Formula  Case  Theory  Shortest Sn-Sn distance within the cluster [Å]  Shortest distance to a surface Ag atom [Å]  Net Bader charge on the cluster [e]  Net Hirshfeld spin moment on the cluster [μB]  Adhesion energy against the free cluster frozen in this shape (positive if bound) [eV]
Sn cluster with 3 atoms on Ag(111)  most stable horizontal arrangement  r2SCAN+rVV10  3.03  2.81  0.47  0.0  5.20